Simulation summary

formula, symmetry, theory, result
La-Ni-Sn compound LaNi3Sn2, P6/mmm, DFT-r2SCAN, largest atomic moment 0.32 μB; magnetisation 0.11 T; size of the spin polarisation at Fermi level 14 %; lead of parallel spins over the best other order 2 meV per magnetic atom
Gd-Pt-Pb compound Gd2Pt2Pb, P4/mbm, DFT-r2SCAN, shear modulus 36 GPa; Young's modulus 97 GPa